Simulation summary

Within GGA-PBEsol, AsBrCl2Mn3 in Pm is found to have a cell length a of 6.700 Å, a lattice parameter b of 3.865 Å, a lattice constant c of 7.390 Å, a density of 3.389 g/cm^3, an average nearest-neighbor distance ⟨d_NN⟩ of 2.422 Å and an angle between the a and c axes of the conventional cell of 90.12 deg.
Within GGA-PBEsol, Au3Co2Fe2Ni5 in Cm is found to have a cell length a of 7.240 Å, a lattice parameter b of 7.460 Å, a lattice constant c of 5.748 Å, a density of 12.55 g/cm^3, an average nearest-neighbor distance ⟨d_NN⟩ of 2.480 Å and an angle between the a and c axes of the conventional cell of 108.3 deg.
AlAuSeTe in P4mm (under 8 GPa) was studied in r²SCAN, where its cell length a equals 3.855 Å, its lattice constant c equals 11.04 Å, its density equals 8.717 g/cm^3, its average nearest-neighbor distance ⟨d_NN⟩ equals 2.606 Å, its minimum first-shell distance around Au equals 2.726 Å and its maximum first-shell Au–neighbour separation r_max equals 2.987 Å.
Cr3Se4 in P-1 ((001) in-plane biaxial strain of +1.5%) was studied in GGA-PBEsol, where its cell length a equals 3.532 Å, its lattice parameter b equals 6.351 Å, its lattice constant c equals 6.617 Å, its density equals 6.195 g/cm^3, its average nearest-neighbor distance ⟨d_NN⟩ equals 2.478 Å and its minimum first-shell distance around Cr equals 2.451 Å. In experiments on unstrained Cr3Se4 (monoclinic, NiAs-related, C2/m), the density is 5.818 g/cm³ (X-ray density, X-ray diffraction).